BEEF-vdW run on hexagonal OZr₃ (P6₃22, hexagonal), Sc_{Zr}, substitution level 1/18 finished: density of states within about 0.4 eV of the Fermi level = 0.721 states/eV per atom
WC run on trigonal Co₂FeMnNi₈ (P-31m, trigonal) finished: density of states within about 0.4 eV of the Fermi level = 1.236 states/eV per atom, spin polarisation near the Fermi level = -39.56 %, largest spin moment on one atom = 2.832 μB
HSE03 run on tetragonal PdRuZr₄ (P4/mmm, tetragonal), V_{Pd}×, 24-site supercell finished: density of states within about 0.4 eV of the Fermi level = 0.706 states/eV per atom
DFT-PBEsol run on orthorhombic AlIn₂Rh (Pnma, orthorhombic) finished: density of states within about 0.4 eV of the Fermi level = 0.370 states/eV per atom, energy of mixing from RhIn3 and RhAl3 in the Pnma structure = 94.37 meV/atom